dhcp Pd (P63/mmc), +1.6% uniaxial strain along [11-20], other dimensions held | vdW-DF-cx | N(E) within ~0.2 eV of EF 2.211 states/eV per atom | average electron speed at the Fermi level 2.309 10⁵ m/s | energy difference ΔE with respect to the unstrained lattice 2.941 meV/atom | uniaxial tensile stress (negative in compression) 3.870 GPa
Rh5Ge3 (Cmmm, no. 65), on the lattice of Rh5Sn3 | rev-vdW-DF2 | N(E) within ~0.2 eV of EF 0.521 states/eV per atom
dimolybdenum nitride (R-3m, no. 166) | r2SCAN | N(E) within ~0.2 eV of EF 0.536 states/eV per atom | average electron speed at the Fermi level 4.066 10⁵ m/s
Zr3TaC (Pm-3m, no. 221) | HISS | N(E) within ~0.2 eV of EF 0.869 states/eV per atom | shear modulus (VRH average) 92.19 GPa | Young's modulus (Voigt–Reuss–Hill average) 232.3 GPa | elastic stiffness constant C11 280.4 GPa | elastic stiffness constant C12 101.6 GPa | elastic stiffness constant C44 94.10 GPa